Within PET-OMat-S (machine-learned potential), LiSb2 (space group Cmcm, #63) is found to have a formation energy of -0.18 eV per atom.
SnMg3O4 (space group C2/m, #12) was studied in DFT-PBE, where its formation energy equals -2.10 eV per atom.
magnesium silicon nitride (space group P3m1, #156) was studied in PET-OMat-S (machine-learned potential), where its formation energy equals -0.88 eV per atom.
Within DFT-PBEsol, YAlBN3 (space group P3m1) is found to have a formation energy of -0.76 eV per atom.